DFT results

Task: estimate the HSE06 result for V2O5 (space group Cc).
Answer: calculated VBM–CBM gap 2.98 eV
As measured, V2O5 (Pmmn) has a band gap of 2.23 eV.

Task: estimate the r2SCAN result for AlDy (space group Pbcm, No. 57).
Answer: shear modulus 48.2 GPa, Young's modulus (Y) 117 GPa, transverse contraction ratio 0.22, density 6.80 g cm⁻³, bulk modulus (K) 68.8 GPa and universal anisotropic index 0.14
When it is measured, the density is 6.783 g/cm³ (rhombic, X-ray density).

Task: estimate the r2SCAN+U result for double perovskite Dy2MnNiO6 (remark: 4f levels left out).
Answer: energy above the convex hull 0.0 meV/atom, density 8.22 g cm⁻³ and net non-4f magnetic moment 5 μB per formula unit

Q: What does HSE06 give for Ca2AuN (space group Cmcm)?
A: The calculated VBM–CBM gap is 0.00 eV.

Task: estimate the r2SCAN result for Na2CeMnS4 (space group Imma).
Answer: atomic volume 21.5 Å^3/atom

Q: What does r2SCAN+rVV10 give for Br3Fr2Rb (space group P-3m1, No. 164)?
A: The valence-band separation Ev1 − Ev2 is 0.00 eV.

Q: What does r2SCAN give for CuGa4Y (space group Cmcm, No. 63)?
A: The density of electronic states at εF is 0.31 per eV per atom.

Task: estimate the r2SCAN result for FrN2P (space group C2/c, No. 15).
Answer: valence-band separation Ev1 − Ev2 1.24 eV

Task: estimate the r2SCAN+U result for Co3NiO8Tl (space group C2/m, No. 12).
Answer: pressure coefficient of the band gap dE_g/dP -9.0 meV/GPa, calculated band gap volume deformation potential 0.85 eV, calculated change in the smallest direct energy gap per unit volumetric strain 1.18 eV, d ln M/d ln V 1.06 and bulk modulus (K) 95.0 GPa

Task: estimate the r2SCAN result for Ga3Hf4Mn (space group Pmm2, No. 25).
Answer: shortest Ga–Ga distance 2.50 Å, shortest Mn–Ga bond length 2.51 Å, shortest Hf–Mn bond length 2.76 Å and shortest Hf–Ga bond length 2.78 Å

Task: estimate the r2SCAN result for HO10P3PrRb (space group P-1, No. 2).
Answer: C45 5.2 GPa, C46 4.9 GPa and C56 5.8 GPa

Task: estimate the r2SCAN+rVV10 result for CeRb2Sc2Se6 (space group C2/m, No. 12).
Answer: C11 71.1 GPa, C12 23.4 GPa, C13 17.1 GPa, C22 72.3 GPa, C23 18.3 GPa and C33 53.2 GPa